The (Ta_Hf–H_i) defect complex in polar orthorhombic hafnium dioxide (Pca2_1) was studied in PBE0 (remark: some electrons of Ta_Hf–H_i(-5) may be the host's own; some electrons of Ta_Hf(-4) may be the host's own), where its binding energy E_b for (Ta_Hf–H_i)^5- formed from Ta_Hf^4- + H_i^- (positive if bound) equals 0.10 eV.